- Pd₆AgSb [P4/mmm, no. 123]: r²SCAN shear modulus 28.7 GPa, E 81.2 GPa, Poisson's ratio σ 0.42, density ρ 11.4 g/cm^3, bulk modulus of elasticity 161 GPa, A^U 8.2
- Ba2NiCuP2 [P-6m2]: r²SCAN shear modulus 38.1 GPa, E 96.6 GPa, Poisson's ratio σ 0.27, density ρ 5.60 g/cm^3, bulk modulus of elasticity 68.9 GPa, A^U 0.02
- Ca2NiGa3 [Cm]: r²SCAN shear modulus 32.8 GPa, E 83.2 GPa, Poisson's ratio σ 0.27, density ρ 4.86 g/cm^3, bulk modulus of elasticity 57.7 GPa, A^U 1.1
- ZrNi2Pt [P4/mmm]: r²SCAN shear modulus 89.7 GPa, E 235 GPa, Poisson's ratio σ 0.31, density ρ 11.9 g/cm^3, bulk modulus of elasticity 203 GPa, A^U 0.14